{"compound": "TaN", "space_group": "P-62m", "system": "Ru diffusion by exchange with a vacancy, on Ta's site, paired with a vacancy of Ta", "method": "optB86b-vdW on r2SCAN geometries", "remark": "the same calculation in r2SCAN missed its lab check; may not be converged with the cell's size", "diffusion activation energy at constant vacancy concentration [eV]": 3.53}
{"compound": "amorphous In2O3", "system": "In atom (bonded to 6 O at 2.07 to 2.43 Å), defect-free, quenched sample 6", "method": "LAK on r2SCAN geometries", "remark": "such values missed their lab check, which had only other elements; a learned potential made the glass", "C_Q(¹¹⁵In) [MHz]": -344}
{"compound": "second intermediate in the aqueous oxidation of the Ge-Sn bond of GeF3-SnH3 (a cluster model of GeSn) by H2O2", "system": "3 further explicit waters, etchant at 1 mol/L, multistep oxidation; at this point: with the bond broken and nothing in its place", "method": "ωB97M-V/SMD//B3LYP-D4", "partial charge on the central Ge from IAO population analysis [e]": 1.01, "partial charge on the leaving tin from intrinsic atomic orbital analysis [e]": 1.10}
{"compound": "tetragonal (P42/nmc) HfO2 with Ca on 6.25% of the cation sites and Nb on 12.5% of the cation sites", "system": "stress-free, one quasi-random Hf26Nb4Ca2O64 cell", "method": "GGA-PBEsol", "remark": "the same calculation in r2SCAN+rVV10 missed its lab check; the tetragonal cell is distorted, and is tetragonal only on average", "energy relative to the polar o-phase (Pca2_1) [meV per formula unit]": 38.9}